[HSE06-D3(BJ) on r2SCAN+rVV10 geometries] bilayer of GaSe-type Ga2SSe (S-Ga-Ga-Se from the bottom) on HfS2 midway between AbC AbbA and AbC BccB stacking, stacking written from the bottom layer up, anion sites capitalized, lattice mismatch fully accommodated by strain (remark: not checked against measurements; sensitive to the layer spacing, which this method didn't relax): energy relative to AbC AbbA stacking = 28.46 meV per unit cell